Calculated properties

When Rh2Ni2Cu3 (C2/m) is calculated with PET-OMat-S (machine-learned potential), the average volume per atom is 12.4 Å^3/atom.
When tantalum on the niobium site (TaNb) in NbRuCu (I4mm) (on 1 of 9 sublattice sites) is calculated with DFT (r2SCAN), the substitutional energy is -0.21 eV.
When a neutral Cu vacancy in KMgCuS2 (P2/c) (40-atom cell, from the pure elements) is calculated with DFT (LDA) (remark: doubtful: it includes the strain energy of another functional's geometry), the defect formation enthalpy ΔH_f is 1.16 eV.
When BeZnGe2As4 (I-42m) is calculated with DFT-PBEsol (remark: without LO-TO splitting), the highest-frequency Γ mode without LO–TO splitting is 530 1/cm.
When palladium on the rhodium site (PdRh) in Y3IrRhPtZn3 (P3) (on 1 of 6 sublattice sites) is calculated with r²SCAN+rVV10, the substitutional energy is -0.17 eV.
When a (11-20)-oriented surface of PdPbF6 (R-3m) (11.0 Å slab) is calculated with hybrid DFT (HSE06), the electron affinity is 6.64 eV.
We ran DFT (r2SCAN) on tin on the gallium site (SnGa) in a sheet of GaAlSe3 (on 1 of 6 sublattice sites) and found that its ionization energy is 5.91 eV.
We ran HISS on a neutral Al vacancy (site 4 of 5) in Ca2AgAl7 (P4mm) (40-atom cell) and found that its N(E) within ~0.4 eV of E_F is 0.226 states/eV per atom.
When ScFe4As2 (P4_2/mnm) is calculated with PET-OMat-S (machine-learned potential), the elastic modulus C44 is 87.46 GPa, the Hill-averaged Poisson ratio is 0.241, the longitudinal sound speed in the polycrystalline material is 5.202 km/s, the v_t (polycrystal) is 3.040 km/s and the Debye characteristic temperature from elastic data is 423.5 K.
When tin on the antimony site (SnSb) in Ba3Sb2P (P-62m) (12.5% Sn substitution) is calculated with DFT (r2SCAN), the computed electronic gap between occupied and empty levels is 0.000 eV.
When tin on the germanium site (SnGe) (site 1 of 2) in Ba4Ge2O (P2_1/m) (on 1 of 8 sublattice sites) is calculated with hybrid DFT (HSE06), the substitutional energy is -0.36 eV.
We ran HSE12s on the (001) surface of La9Ga4 (I4/m) (7.6 Å film) and found that its WF is 3.00 eV.